We ran r²SCAN+rVV10 on C15H13Cl3N4O3S (P-1) and found that its volume is 11 Å³ per atom. When seligmannite PbCuAsS$_3$ is calculated with DFT (r2SCAN), the gap slope with pressure is 9.6 meV/GPa, the computed gap slope with log volume is -0.28 eV, the computed least direct gap slope with log volume is 0.09 eV and the hydrostatic bulk modulus is 29.1 GPa. We ran r²SCAN+rVV10 on monoclinic InGaSe$_3$ (C2/m) and found that its electron mass within layers is 0.17 m_e, its electron density of states mass is 0.16 m_e, its effective density of conduction states at 300 K is 1.6e+18 per cm³, its distance to the next conduction band is 0.56 eV, its hole mass is 0.86 m_e and its hole mass within layers is 0.81 m_e. We ran r²SCAN+rVV10 on monoclinic TaVTe$_4$ (P2/m) and found that its log moment slope with log volume is 0.36 and its hydrostatic bulk modulus is 27.3 GPa. When tetragonal PtZnGe (P4/nmm) is calculated with DFT (r2SCAN), the resistivity times mean free path along worst axis is 21.9 ×10⁻¹⁶ Ω m². When V5W5Mo2 (C2/m) is calculated with DFT (r2SCAN), the computed band gap is 0.0 eV. When orthorhombic VMoCoPt (Pmmm) is calculated with DFT (r2SCAN), the mean Bader basin volume (V) is 9.5 Å³, the mean Bader basin volume (Mo) is 14.1 Å³, the mean Bader basin volume (Co) is 11.7 Å³ and the mean Bader basin volume (Pt) is 18.8 Å³. When orthorhombic YMnGa$_4$ (Cmcm) is calculated with DFT (r2SCAN), the states at the Fermi level is 0.42 per eV per atom.